First-principles data

LiNH2O3 (P21/c), sheet, 2 layers by rev-vdW-DF2 (remark: doubtful) → me* 5.72 m₀
Rb4AlGa3O8 (P-4m2) by PBEsol → me* 0.34 m₀
CsRbTeBr6 (F-43m) by PBE → me* 0.48 m₀
Sb2Te3 (Pnma), sheet, 1 layer thick by PBE+D3(BJ) → me* 0.11 m₀
SnGe2SiO8 (Imm2) by PBE → me* 0.25 m₀
HfSSe (P3m1), sheet, 1 layer thick by PBE+D3(BJ) → me* 0.36 m₀
Mg4S2TeSe (Pm) by PW91 → me* 0.23 m₀
W3S4Se2 (Cm) by r2SCAN+D3(BJ) → me* 0.57 m₀
Al4GeO8 (C2/m) by LAK → me* 0.43 m₀
ordered Al0.5Ga0.5As (Cm) by PBEsol → me* 0.06 m₀
Y2Sc6AlInN10 (P1) by r2SCAN+rVV10 → me* 0.32 m₀
SnSb2Te4 (R-3m), sheet, 1 layer by rev-vdW-DF2 → me* 0.10 m₀
ZrSn2S6 (C2/m), sheet, 2 layers by GLLB-SC → me* 0.71 m₀
ordered Sn0.25Ge0.75F2 (C2) by PBE (remark: doubtful) → me* 0.96 m₀
BN (Fmm2), sheet, 4 layers by r2SCAN+rVV10 → me* 0.41 m₀
ordered GeSe0.75Te0.25 (Cmc21) by LDA → me* 0.20 m₀